initially bare wurtzite ZnO (10$\bar{1}$0) (8.9 nm⁻² O → S), 1.34 nm² slab cell
functional: r2SCAN+rVV10
remark: a rebuilt layer, which a real surface needn't reach; from a provisional projection
mean S–Zn pair ICOHP for added S located more than 0.6 Å below the topmost of its 4 bonded Zn: -1.88 eV
avg. S-Zn ICOBI bond order (added S bonded to 4 Zn, ≥1 of them over 0.6 Å above it): 0.29